Computed values

reaction Rh(CH2CHCHCH2)(Cp)* → Rh(CH2CHCCH2)(Cp)* + H* on Rh(211) | r2SCAN+rVV10//rev-vdW-DF2 (remark: this method puts whole depositions too far uphill; the slab's lower magnetic state isn't used) | energy of reaction with all species adsorbed separately -0.84 eV
dissociation of adsorbed CH3I into adsorbed CH3 and adsorbed I on the Ru/Si-terminated (110) surface of CsCl-type RuSi | optB88-vdW//rev-vdW-DF2 (remark: not checked against measurements) | energy of reaction with all species adsorbed separately -0.77 eV
reaction Rh(Me-amd)(CO)2* → Rh(Me-amd)(CO)* + CO* on Al/Rh-terminated RhAl(110), Me-amd: N,N'-dimethylacetamidinate | rev-vdW-DF2 (remark: this method puts whole depositions too far uphill) | energy of reaction with all species adsorbed separately -0.73 eV
bare Mo(110) slab, reaction [C5HF6O2]* + Mo(CO)6 → [C5HF6O2]Mo(CO)5* + CO at a full inhibitor layer of hexafluoroacetylacetone (enol) (bound by Hhfac → C5HO2F6* + ½ H2; 2.6 per nm²), in-plane cell area 1.54 nm² | optB88-vdW//r2SCAN+rVV10 (remark: not checked against measurements) | E(adsorbed products) − E(separated reactants) 2.50 eV | reaction energy from the separated reactants to the separated products 2.51 eV
amorphous Al2O3 surface with an OH density of 7.2 nm⁻², reaction MoOF4 → MoOF3* + F* at a full inhibitor layer of (dimethylamino)trimethylsilane (bound by SiMe3(NMe2) + H* → SiC3H9* + C2H7N; 2.7 per nm²), less one molecule per cell,, in-plane cell area 1.11 nm² | rev-vdW-DF2//r2SCAN+rVV10 (remark: not checked against measurements; one patch of a glass that a learned potential made; the slab has a lower form) | E(adsorbed products) − E(separated reactants) -0.73 eV
amorphous SiO2 surface with an OH density of 4.1 nm⁻², reaction O-H* + Si2Cl6 → O-Si(SiCl3)Cl2* + HCl, in-plane cell area 1.45 nm² | rev-vdW-DF2//r2SCAN+rVV10 (remark: not checked against measurements; one patch of a glass that a learned potential made; the slab has a lower form) | E(adsorbed products) − E(separated reactants) -0.86 eV | reaction energy from the separated reactants to the separated products -0.49 eV | desorption energy of the gaseous by-product 0.37 eV
Si44N62H26 supercell representing amorphous SiN:H with 20 at% H, reaction Si-H + H2S → Si-SH + H2 of one molecule with one Si-H bond, single representative site, d(Si–H) = 1.48 Å, attacked Si coordination: 2 H + 2 N, leaving H coordination: 1 Si | PBE0-D3(BJ) on r2SCAN+rVV10 geometries (remark: the same calculation in r2SCAN+rVV10 missed its lab check on reaction energies; the glass is a bond-switching model) | energy change on reaction (starting from the free gas and the empty glass, by-product lost to the gas phase, negative if energetically favoured) -0.04 eV
TiN(111) + 1 ML O (next-layer N sites) + 1/3 ML H (on O), reaction Ru(tmm)(CO)3 → Ru(tmm)(CO)2* + CO (Ru(tmm)(CO)3 = tricarbonyl(trimethylenemethane)ruthenium) at a full inhibitor layer of trimethoxy(propyl)silane (bound by Si(nPr)(OMe)3 + H* → SiC5H13O2* + CH4O; 1.8 per nm²), in-plane cell area 1.62 nm² | rev-vdW-DF2//r2SCAN+rVV10 (remark: not checked against measurements) | E(adsorbed products) − E(separated reactants) 1.87 eV
SiH3SiH* dissociation to SiH3* and SiH* on the silicon-terminated hexagonal MoSi2(10-11) surface | optB88-vdW//rev-vdW-DF2 (remark: not checked against measurements; the surface itself rearranges) | energy of reaction with all species adsorbed separately -0.51 eV
clean Si(001)-2×1 with rebonded SB steps, reaction C2H2(g) → C2H2* (addition to dangling bonds; one C atom bonds to each site) at the two atoms of the upper terrace's last dimer (bare Si and bare Si), 4.73 nm² cell | RPBE//r2SCAN+rVV10 (remark: not checked against measurements; the steps were kept buckled, though a level form with spins is lower in some methods) | reaction energy from separated reactants to product -2.38 eV
reaction AlH(N(CH3)2)* → Al(N(CH3)2)* + H* on Al-terminated RuAl(100) | RPBE//rev-vdW-DF2 (remark: this method puts whole depositions too far uphill) | energy of reaction with all species adsorbed separately 0.53 eV
amorphous TiO2 surface with an OH density of 4.1 nm⁻², reaction O-H* + HfCp2Cl2 → O-Hf(C5H5)2Cl* + HCl (HfCp2Cl2 = dichlorobis(cyclopentadienyl)hafnium), in-plane cell area 1.46 nm² | HSE06-D3(BJ)//r2SCAN+rVV10 (remark: not checked against measurements; one patch of a glass that a learned potential made) | E(adsorbed products) − E(separated reactants) -1.24 eV | reaction energy from the separated reactants to the separated products -0.57 eV | overall energy change from isolated reactants to isolated products (with annealing of the surface) -0.83 eV | desorption energy of the gaseous by-product 0.67 eV
cleavage of hydrogen from surface-bound CH3C(CH)OH, with CH3C(CH)O and H both staying adsorbed, on CoSi2(111) terminated by silicon | r2SCAN+rVV10//rev-vdW-DF2 (remark: not checked against measurements) | energy of reaction with all species adsorbed separately -0.91 eV
cleavage of iodine from surface-bound SiBrI3, with SiBrI2 and I both staying adsorbed, on TaSi2(10-12) terminated by silicon | optB88-vdW//rev-vdW-DF2 (remark: not checked against measurements; the surface itself rearranges) | energy of reaction with all species adsorbed separately -1.62 eV
decomposition of surface-bound N2O to surface-bound NO and nitrogen adatom on Ni(111) | rev-vdW-DF2 (remark: not checked against measurements) | energy of reaction with all species adsorbed separately -1.65 eV
the reaction CHCHCHCCH* → CHCHCH* + CHC* on Si-terminated IrSi(011) (axes b < a < c) | optB88-vdW//rev-vdW-DF2 (remark: not checked against measurements) | energy of reaction with all species adsorbed separately 0.49 eV